| Compound | Case | Theory | Remark | Result |
|---|---|---|---|---|
| amorphous HfO₂ surface bearing 6.7 OH groups per nm² | reaction [C3H7O]* + HfCl4 → Cl* + [C3H7O]HfCl3 at a full inhibitor layer of isopropanol (bound by iPrOH + OH* → C3H7O* + H2O; 5.0 per nm²), in-plane cell area 1.19 nm², pressure of the gas 10 Pa | transition-state theory on optB88-vdW//r2SCAN+rVV10 | not checked against measurements; from a constrained structure, not a true saddle; one patch of a glass that a learned potential made; other bonds change too; the top may be a constrained point on the way into the layer; with estimated vibrations | log10 of the net rate per site in s⁻¹ at 150 °C, for this reaction in the absence of competing ones -7.1; log10 of the net rate per site in s⁻¹ at 250 °C, for this reaction in the absence of competing ones -6.0; log10 of the net rate per site in s⁻¹ at 350 °C, for this reaction in the absence of competing ones -5.2 |
| amorphous SiO₂ surface bearing 4.1 OH groups per nm² | reaction O-H* + HfCl4 → O-HfCl3* + HCl at a full inhibitor layer of (tert-butyl)(dimethylamino)dimethylsilane (bound by SiMe2(tBu)(NMe2) + H* → SiC6H15* + C2H7N; 2.1 per nm²), less one molecule per cell,, A = 1.45 nm² per cell | rev-vdW-DF2//r2SCAN+rVV10 | not checked against measurements; one patch of a glass that a learned potential made; the slab has a lower form | E_TS relative to the separated reactants -0.33 eV; E_a from the adsorbed state 0.52 eV; ΔE_TS = E_TS(with inhibitor) − E_TS(without inhibitor), best site on each surface 0.14 eV; E(adsorbed products) − E(separated reactants) -0.47 eV; ΔE_rxn (separated reactants → separated products) -0.30 eV |
| clean (110) facet of W | tetrakis(dimethylamido)molybdenum adsorbed on a full inhibitor layer of aniline (bound by aniline → C6H6N* + ½ H2; 2.7 per nm²), less one molecule per cell,, A = 1.48 nm² per cell | r2SCAN+rVV10 | its electronic state is in doubt | nearest-neighbor distance from the molecule's H to surface W 3.22 Å; height of the precursor Mo atom above the topmost heavy atom of the undisturbed layer 3.5 Å; adsorbate net charge from Bader analysis 0.12 e |
| clean (0001) facet of Ru | reaction Ru(tmm)(CO)3 → C7H5O3Ru* + H* (by C-H scission; Ru(tmm)(CO)3 = tricarbonyl(trimethylenemethane)ruthenium) at a full inhibitor layer of hexafluoroacetylacetone (enol) (bound by Hhfac → C5HO2F6* + ½ H2; 2.5 per nm²), in-plane cell area 1.57 nm², pressure of the gas 10 Pa | transition-state theory on r2SCAN+rVV10 | not checked against measurements; assumes that the H is carried off; the inhibitors move aside, over an unknown barrier; with estimated vibrations | log10 of the net rate per site in s⁻¹ at 150 °C, for this reaction in the absence of competing ones -12.4; log10 of the net rate per site in s⁻¹ at 250 °C, for this reaction in the absence of competing ones -10.3; log10 of the net rate per site in s⁻¹ at 350 °C, for this reaction in the absence of competing ones -8.8 |
| bare TiN(100) slab | (cyclopentadienyl)indium adsorbed on a full inhibitor layer of aniline (bound by aniline → C6H6N* + ½ H2; 4.5 per nm²), A = 1.78 nm² per cell | rev-vdW-DF2//r2SCAN+rVV10 | not checked against measurements; its electronic state is in doubt | energy of molecular adsorption, with negative values meaning bound -0.26 eV |
| clean (111) facet of Cu | bis(cyclopentadienyl)dimethylhafnium adsorbed on a full inhibitor layer of aniline (bound by aniline → C6H6N* + ½ H2; 5.4 per nm²), less one molecule per cell,, A = 1.48 nm² per cell | rev-vdW-DF2//r2SCAN+rVV10 | not checked against measurements | energy of molecular adsorption, with negative values meaning bound -0.51 eV |
| clean (110) facet of Mo | tris(tert-butoxy)(hydroxy)silane adsorbed on a full inhibitor layer of aniline (bound by aniline → C6H6N* + ½ H2; 2.6 per nm²), A = 1.54 nm² per cell | r2SCAN+rVV10 | - | d_min(O_molecule–H_inhibitor) 2.18 Å; height of the precursor Si atom above the topmost heavy atom of the undisturbed layer 3.9 Å; adsorbate net charge from Bader analysis -0.02 e |
| hydroxylated m-ZrO₂(1̄11) at a bridging OH density of 4.5 per nm², functionalised by O-H* + MoOCl₄ → O-MoOCl₃* + HCl | reaction MoOCl3* + H2 → MoHCl3(OH)*, A = 1.33 nm² per cell | HSE06-D3(BJ)//r2SCAN+rVV10 | not checked against measurements | E_a from the adsorbed state 1.93 eV; E_TS relative to the separated reactants 1.73 eV; E(adsorbed products) − E(separated reactants) 0.36 eV |